Computed values

1. a-Ga2O3, O atom (bonded to 4 Ga; to 3 Ga without the defect; 3.56 Å from the defect) at interstitial H (charge -1; as a hydroxyl; nearest metals Ga at 2.4 Å, Ga at 2.5 Å, Ga at 2.5 Å, Ga at 2.6 Å and Ga at 2.7 Å): r²SCAN (remark: not checked against measurements; a learned potential made the glass; metals trap two of the electrons, and in HSE06 such forms are almost never as stable as charge +1; includes a lasting rearrangement of the glass; without the cell's charged background, about 0.2 eV higher per unit of positive charge; with the core hole its sign may differ) ΔEB(O 1s, initial state) with respect to the pristine-film O average 0.58 eV, O 1s binding energy shift without final-state effects, relative to the same atom in the absence of the defect 0.07 eV
2. H-passivated Si(100)-2×1 with each dimer atom bonded to one H, reaction butanal → C4H8O(H)* (in which the surface's Si-H bond parts, with what it took from the surface in brackets), 1.18 nm² periodic slab, gas held at 10 Pa: transition-state theory on HSE06-D3(BJ)//r²SCAN+rVV10 (remark: r2SCAN+rVV10 missed its lab check on sticking probabilities; with estimated vibrations) log10 of the net turnover frequency in s⁻¹ at 150 °C, neglecting competing reactions -11.5, log10 of the net turnover frequency in s⁻¹ at 250 °C, neglecting competing reactions -9.4, log10 of the net turnover frequency in s⁻¹ at 350 °C, neglecting competing reactions -8.0, log10 of the net turnover frequency in s⁻¹ at 450 °C, neglecting competing reactions -7.0